Simulation summary

Crystal	Case	Method	Remark	Result
Ni dissolved interstitially in low-k organosilicate glass (SiCOH) with two CH3 groups for every three Si	q = +1, midgap Fermi level, mean over the most stable site in each supercell	DD-PBE0 on r2SCAN geometries	not checked against measurements; the glass is a bond-switching model	solution energy (against a free Ni atom) -1.87 eV
non-crystalline InGaZnO₄	O atom (bonded to 1 In and 2 Ga; 1.71 Å from the defect) at interstitial H (charge -1; as a hydroxyl; nearest metals Zn at 2.5 Å, Ga at 2.6 Å, Ga at 2.6 Å, Zn at 2.7 Å and In at 3.0 Å)	LAK on r2SCAN geometries	such values missed their lab check; a learned potential made the glass; it may ionize in a larger cell; metals trap two of the electrons, and in HSE06 such forms are almost never as stable as charge +1; includes a lasting rearrangement of the glass	quadrupole coupling C_Q of ¹⁷O -4.57 MHz
monoclinic HfO₂	Ta interstitial, net magnetization 0 μB (q = +1), 1 μB (q = 0)	HSE06	-	transition level above valence band (+1/0) 4.63 eV; transition level below conduction band (+1/0) 1.09 eV
SiGe (F-43m) at a substitutional Sb doping level of 3.7×10²⁰ cm⁻³ (Ge-site dopant fraction x = 1.56%)	ordered alloy, neutral dopants in a periodic supercell, undoped r2SCAN lattice parameters, without SOC	TASK on r2SCAN geometries	not checked against measurements	Fermi level above the conduction band edge 0.143 eV
the gas-phase protolysis IrF6 + HI → IrF5I + HF	-	ωB97X-D3(BJ)	-	Ir-I distance (new bond in the first product) 2.56 Å; Ir-I Mayer bond order (new bond in the first product) 0.92; Hirshfeld charge on the Ir in the first product 0.63 e; H-F distance (new bond in the second product) 0.93 Å; H-F Mayer bond order (new bond in the second product) 0.97
gaseous Cr(OH)2Cl2	-	ωB97X-D3(BJ)	-	dipole moment 1.85 D
bare Si0.5Ge0.5(100), with buckled dimers (p(2×2))	one impact of a neutral 25 eV Ar atom, incident along the normal, aimed at a point 0.1 Å from the middle of the widest gap between the top atoms, on a line that passes 0.51 Å from Ge 2.9 Å below the top and 1.52 Å from Ge 4.3 Å below the top, slab at 0 K, at the moment of the greatest force on the projectile	r2SCAN molecular dynamics	one trajectory, not a mean	force on the projectile 31.2 eV/Å; distance from the projectile to the nearest Ge atom 1.64 Å; depth of the projectile (below the host's highest atom, negative above it) 1.58 Å; kinetic energy of the projectile 5.19 eV
the gas-phase dissociative ionization e⁻ + Hf(OEt) → Hf⁺ + OEt + 2 e⁻	-	ωB97M-V//ωB97X-D3(BJ)	not checked against measurements; spin-contaminated; an atom's spin-orbit lowering may be too small; a structure keeps a stray imaginary mode	thermochemical threshold energy at 0 K 11.59 eV
gas-phase reaction Cu(hfac)2(py) → Cu(hfac)2 + pyridine	hfac: hexafluoroacetylacetonato, py: pyridine	a collision-limit estimate on ωB97M-V//PBE0-D3(BJ)	not checked against measurements	log10 of an upper bound on the high-pressure rate constant in s⁻¹ (200 °C) 9.5; log10 of an upper bound on the high-pressure rate constant in s⁻¹ (300 °C) 11.0; log10 of an upper bound on the high-pressure rate constant in s⁻¹ (400 °C) 12.0
solid Si3O3Cl6 (SMILES Cl[Si]1(Cl)O[Si](Cl)(Cl)O[Si](Cl)(Cl)O1)	P1̄ molecular crystal with 2 formula units in the primitive unit cell	r2SCAN+rVV10//rev-vdW-DF2	the same calculation in rev-vdW-DF2 missed its lab check on differences between like compounds	static sublimation energy (no vibrations) 82.6 kJ/mol; sublimation enthalpy at 298 K 77.9 kJ/mol
interstitial H near the interface of SiO₂ on the polar faces of Al₀.₂₅Ga₀.₇₅N	4.8 Å into the Al0.25Ga0.75N from interface 2, the N face, (000-1), of Al0.25Ga0.75N against SiO2, bonded to 1 N at charge +1, bonded to 2 Al + 1 Ga at charge -1	HSE06	one site in one model; one charge is only metastable; this method missed its lab check	transition level above valence band of Al0.25Ga0.75N (+1/0) 4.01 eV; transition level below conduction band of Al0.25Ga0.75N (+1/0) -0.29 eV; transition level above valence band of amorphous SiO2 (+1/0) 4.95 eV; transition level below conduction band of amorphous SiO2 (+1/0) 2.52 eV
glassy Hf₂Si₂O₅N₂	reaction Hf-N + NH3 → Hf-NH2 + H-N of one molecule with one Hf-N bond, one typical bond, r = 2.38 Å, θ(Hf–N–X) = 94°/96°/141°, nearest neighbors of attacked Hf: 4 O and 2 N, of leaving N: 2 Si and 2 Hf	PBE0-D3(BJ) on r2SCAN+rVV10 geometries	not checked against measurements; a learned potential made the glass; the search is unsure in glasses with a metal	energy of the molecule beside the bond before it reacts (relative to the free gas and the empty glass) -0.03 eV